Simulation summary

- VSc₂AsO₈ (I-4m2, tetragonal): HSE elastic stiffness coefficient c44 53.78 GPa, Hill-averaged Poisson ratio 0.327, polycrystalline longitudinal elastic wave velocity vl 7.757 km/s, polycrystalline transverse sound velocity 3.936 km/s, θD^el 579.1 K
- ordered Mg₀.₈Zn₀.₂Cu (P4/mmm, tetragonal): SevenNet-0 (machine-learned potential) elastic stiffness coefficient c44 39.77 GPa, Hill-averaged Poisson ratio 0.369, polycrystalline longitudinal elastic wave velocity vl 4.508 km/s, polycrystalline transverse sound velocity 2.054 km/s, θD^el 279.4 K
- CuCo₄ (I4/m, tetragonal): SevenNet-l3i5 (machine-learned potential) elastic stiffness coefficient c44 130.7 GPa, Hill-averaged Poisson ratio 0.342, polycrystalline longitudinal elastic wave velocity vl 5.830 km/s, polycrystalline transverse sound velocity 2.859 km/s, θD^el 429.8 K
- Co₂Fe₆N (I4/mmm, tetragonal): MACE-MPA-0 (machine-learned potential) elastic stiffness coefficient c44 136.3 GPa, Hill-averaged Poisson ratio 0.319, polycrystalline longitudinal elastic wave velocity vl 6.822 km/s, polycrystalline transverse sound velocity 3.518 km/s, θD^el 527.2 K
- RhWV₂ (P4/mmm, tetragonal): SevenNet-0 (machine-learned potential) elastic stiffness coefficient c44 53.40 GPa, Hill-averaged Poisson ratio 0.407, polycrystalline longitudinal elastic wave velocity vl 4.971 km/s, polycrystalline transverse sound velocity 1.970 km/s, θD^el 273.6 K
- La2O3 (R-3c): GGA-PBEsol elastic stiffness coefficient c44 39.34 GPa, Hill-averaged Poisson ratio 0.327, polycrystalline longitudinal elastic wave velocity vl 5.078 km/s, polycrystalline transverse sound velocity 2.574 km/s, θD^el 332.8 K; vs expt.: La2O3 (P-3m1): Debye temperature 433 K
- ZrNi₂Ge₂ (P4/nmm, tetragonal): PET-OMat-S (machine-learned potential) elastic stiffness coefficient c44 51.92 GPa, Hill-averaged Poisson ratio 0.376, polycrystalline longitudinal elastic wave velocity vl 4.992 km/s, polycrystalline transverse sound velocity 2.223 km/s, θD^el 303.3 K
- Ni₅Pt₄Mn (P4/m, tetragonal): SevenNet-l3i5 (machine-learned potential) elastic stiffness coefficient c44 97.61 GPa, Hill-averaged Poisson ratio 0.313, polycrystalline longitudinal elastic wave velocity vl 4.097 km/s, polycrystalline transverse sound velocity 2.138 km/s, θD^el 301.9 K
- Th₂NBiO (I-4m2, tetragonal): GGA-PBEsol elastic stiffness coefficient c44 31.62 GPa, Hill-averaged Poisson ratio 0.291, polycrystalline longitudinal elastic wave velocity vl 3.885 km/s, polycrystalline transverse sound velocity 2.110 km/s, θD^el 253.7 K
- LaPt2Ni3 (P6/mmm): PET-OMat-S (machine-learned potential) elastic stiffness coefficient c44 64.36 GPa, Hill-averaged Poisson ratio 0.314, polycrystalline longitudinal elastic wave velocity vl 4.374 km/s, polycrystalline transverse sound velocity 2.277 km/s, θD^el 298.6 K
- NiTa (P4/nmm, tetragonal): MACE-MPA-0 (machine-learned potential) elastic stiffness coefficient c44 87.06 GPa, Hill-averaged Poisson ratio 0.322, polycrystalline longitudinal elastic wave velocity vl 4.288 km/s, polycrystalline transverse sound velocity 2.199 km/s, θD^el 300.5 K
- Cd₂SPo (I-42d, tetragonal): WC elastic stiffness coefficient c44 18.77 GPa, Hill-averaged Poisson ratio 0.380, polycrystalline longitudinal elastic wave velocity vl 3.201 km/s, polycrystalline transverse sound velocity 1.409 km/s, θD^el 151.4 K
- Al₃CuLa (Fmm2, orthorhombic): MACE-MPA-0 (machine-learned potential) elastic stiffness coefficient c44 65.43 GPa, Hill-averaged Poisson ratio 0.234, polycrystalline longitudinal elastic wave velocity vl 5.567 km/s, polycrystalline transverse sound velocity 3.279 km/s, θD^el 400.0 K
- MgSeO₄ (I-4, tetragonal): MACE-MPA-0 (machine-learned potential) elastic stiffness coefficient c44 6.66 GPa, Hill-averaged Poisson ratio 0.262, polycrystalline longitudinal elastic wave velocity vl 3.246 km/s, polycrystalline transverse sound velocity 1.843 km/s, θD^el 226.2 K
- TaW6 (R-3): PET-MAD-S 1.6 (machine-learned potential) elastic stiffness coefficient c44 115.9 GPa, Hill-averaged Poisson ratio 0.277, polycrystalline longitudinal elastic wave velocity vl 4.461 km/s, polycrystalline transverse sound velocity 2.476 km/s, θD^el 324.6 K
- Ba3Sr3Ge2O2 (R-3m): r²SCAN elastic stiffness coefficient c44 34.77 GPa, Hill-averaged Poisson ratio 0.206, polycrystalline longitudinal elastic wave velocity vl 4.275 km/s, polycrystalline transverse sound velocity 2.602 km/s, θD^el 280.6 K
- Ti₂La₃N₆ (I4/mmm, tetragonal): SevenNet-0 (machine-learned potential) elastic stiffness coefficient c44 43.57 GPa, Hill-averaged Poisson ratio 0.338, polycrystalline longitudinal elastic wave velocity vl 5.976 km/s, polycrystalline transverse sound velocity 2.955 km/s, θD^el 403.5 K
- Sn₄MnSe₅ (I4, tetragonal): MACE-MPA-0 (machine-learned potential) elastic stiffness coefficient c44 6.91 GPa, highest Γ-point phonon frequency of the simulation cell 141.0 1/cm, Hill-averaged Poisson ratio 0.336, polycrystalline longitudinal elastic wave velocity vl 3.265 km/s, polycrystalline transverse sound velocity 1.623 km/s, θD^el 182.3 K
- Al₂Zr₂Si₂C₅ (R-3m, rhombohedral): PET-OMat-S (machine-learned potential) elastic stiffness coefficient c44 142.6 GPa, Hill-averaged Poisson ratio 0.227
- InZnPd₄Sc₂ (R-3m, rhombohedral): PET-OMAD-S (machine-learned potential) elastic stiffness coefficient c44 22.23 GPa, Hill-averaged Poisson ratio 0.400, polycrystalline longitudinal elastic wave velocity vl 4.296 km/s, polycrystalline transverse sound velocity 1.755 km/s, θD^el 233.6 K
- Ta4FeCo (I422): EAM (force field) elastic stiffness coefficient c44 52.34 GPa, Hill-averaged Poisson ratio 0.356, polycrystalline longitudinal elastic wave velocity vl 3.882 km/s, polycrystalline transverse sound velocity 1.834 km/s, θD^el 245.3 K
- Pd4Ni5 (I4/mmm): MEAM (force field) elastic stiffness coefficient c44 94.36 GPa, Hill-averaged Poisson ratio 0.339, polycrystalline longitudinal elastic wave velocity vl 5.186 km/s, polycrystalline transverse sound velocity 2.560 km/s, θD^el 365.4 K
- ordered AlP₀.₅As₀.₅ (P-6m2, hexagonal): PET-OMAD-S (machine-learned potential) elastic stiffness coefficient c44 21.79 GPa, Hill-averaged Poisson ratio 0.357, polycrystalline longitudinal elastic wave velocity vl 5.716 km/s, polycrystalline transverse sound velocity 2.694 km/s, θD^el 351.3 K
- CoPt4 (R-3m): MEAM (force field) elastic stiffness coefficient c44 65.10 GPa, Hill-averaged Poisson ratio 0.378, polycrystalline longitudinal elastic wave velocity vl 4.383 km/s, polycrystalline transverse sound velocity 1.944 km/s, θD^el 267.9 K